DFT results

crystal; symmetry; case; experiment; theory; remark; result
ZnO; P3m1; uniaxial strain ∥ [11-20]: +1.2%; unstrained ZnO (wurtzite, P63mc): refractive index 2.008 (one of two listed values); r2SCAN meta-GGA; -; "strong-absorption onset (α = 10 μm⁻¹) 3.035 eV; optical reflectivity at a wavelength of 589 nm 12.55 %; real part of the complex refractive index at 589 nm 2.041; extinction coefficient k at 589 nm 0.297; real part of the complex refractive index at 193 nm 2.013; extinction coefficient k at 193 nm 0.407"
SrCa2N2; P-3m1; -; -; DFT-LDA; doubtful: it includes the strain energy of another functional's geometry; heat of formation -0.99 eV/atom
CuSn3O4; I4mm; -; -; HSE06+D3(BJ); "not the ground state; doubtful"; calculated energy gap 1.18 eV
Mn4Fe8NiPd; C2; -; -; MACE-MPA-0 (machine-learned potential); -; lowest optical phonon frequency at Γ (imaginary shown as negative) 65.38 cm-1